Computed values

According to rev-vdW-DF2, Ta(CH₃)(NH)Cl₂ adsorbed on the N termination of epsilon-TaN(101̄1) (remark: some starts fell apart, so it may be short-lived) has a longest tantalum-chlorine bond length in the adsorbate of 2.50 angstrom, a Ta–N bond distance in the adsorbate of 2.06 angstrom and a N–H bond distance in the adsorbate of 1.03 angstrom.